compound & space group & system & theory & remark & result \\
\hline
chromium titanium nitride (CrTiN$_2$) & #194 & - & PBE & - & computed energy gap 0.00 eV \\
Sn$_3$VS$_7$Se & #156 & +2% (0001) biaxial strain & r2SCAN & - & DOS within ~0.4 eV of E$_F$ 0.262 states/eV per atom; spin polarisation in the vicinity of the Fermi level 78.82 %; highest spin moment of any atom 1.505 Bohr magnetons \\
Ta-Ni-Al compound Ta$_4$NiAl$_{11}$ & #21 & -1% (001) biaxial strain & LDA & - & unit cell dimension a 5.269 Å; length of lattice vector b 8.399 Å; lattice parameter c 10.69 Å; volumetric mass density 7.576 g/cm^3; average distance from each atom to its closest neighbor 2.620 Å; shortest Al–X distance (X in the first shell) 2.567 Å \\
BaMoSb2 & I4/mmm & - & PBE & doubtful & DOS within ~0.2 eV of E$_F$ 0.548 states/eV per atom \\